Computed values

When CdRbSbBr₃Cl₃ (P1) (-1.6% uniaxial deformation along [100]) is calculated with PBEsol (remark: without LO-TO splitting), the highest optical phonon frequency at Γ is 228 cm⁻¹. We ran r²SCAN0 on antiperovskite SnSr₃O and found that its calculated bandgap energy is 0.87 eV. We ran PET-OMAD-S+D3(BJ) (machine-learned potential) on In₂LiNaTe₄ (I4̄) and found that its c11 is 34.34 GPa, its c12 is 24.97 GPa, its c13 is 25.04 GPa, its c33 is 29.84 GPa and its c44 is -1.31 GPa. When Li2MgZrSe4 (P2/m) is calculated with r²SCAN, the ΔHf is -1.51 eV atom⁻¹. We ran LDA on InPd₇ (I4/mmm) (+3% uniaxial deformation along [100]) and found that its average DOS within approximately ±0.2 eV of the Fermi level is 1.300 states/eV per atom. We ran r²SCAN on SrFe2C2 (I4/mmm) and found that its density ρ is 5.856 g/cc, its nearest-neighbor distance averaged over all atoms is 2.137 Å, its a-axis lattice constant is 3.485 Å, its c-axis length is 10.43 Å and its average Fe-site bond length (4 nearest neighbors) is 1.901 Å. We ran rMS-RPBEl on YAl₂Sr (Fm3̄m) and found that its average DOS within approximately ±0.2 eV of the Fermi level is 0.560 states/eV per atom and its mean Fermi speed is 5.560 10⁵ m/s. We ran PBEsol on NbAuF₆ (Fm3̄m) and found that its electron effective mass is 0.80 m0.